ZrCu2Ge2 (I4/mmm) by r2SCAN → absorption of a small sphere in water (400 to 700 nm) 16 μm²/μm³, absorption of a small sphere in water (700 to 1350 nm) 4.8 μm²/μm³